Simulation summary

hafnium tantalum niobium carbide (HfTaNbC₃) (space group P4mm), substitutional Ti on the Ta site (TiTa) (site 2 of 2), 1 of 8 replaced; HISS; D(E) averaged from about 0.4 eV below to about 0.4 eV above E_F 0.223 states/eV per atom
LaTa6Sn6 (space group P6/mmm), neutral La interstitial, 26-atom cell; r²SCAN+SOC; D(E) averaged from about 0.4 eV below to about 0.4 eV above E_F 0.403 states/eV per atom
Sn4Si3Ge5 (space group Cm), Ga substituting for Sn (site 2 of 4), 25% Ga; DFT-r2SCAN; D(E) averaged from about 0.4 eV below to about 0.4 eV above E_F 0.188 states/eV per atom
intermetallic Au₆CuInSn₈ (space group P3̄m1); r²SCAN+SOC (remark: doubtful); D(E) averaged from about 0.4 eV below to about 0.4 eV above E_F 0.328 states/eV per atom
intermetallic Mg₂La₃Al₇ (space group R3̄m), neutral La monovacancy (VLa) (20-fold site), supercell of 48 atoms; DFT-PBEsol; D(E) averaged from about 0.4 eV below to about 0.4 eV above E_F 0.422 states/eV per atom
intermetallic TiAl₂ (space group P6₃/mmc); HSEsol; D(E) averaged from about 0.4 eV below to about 0.4 eV above E_F 0.281 states/eV per atom
Ta2PtAl3 (space group P63/mmc); DFT-PBEsol; D(E) averaged from about 0.4 eV below to about 0.4 eV above E_F 0.381 states/eV per atom
ordered Hf₀.₁₂₅Zr₀.₈₇₅N (space group P6̄m2), substitutional O on the N site (ON) (site 1 of 4), 4.17% O-doped; DFT-PBEsol; D(E) averaged from about 0.4 eV below to about 0.4 eV above E_F 0.273 states/eV per atom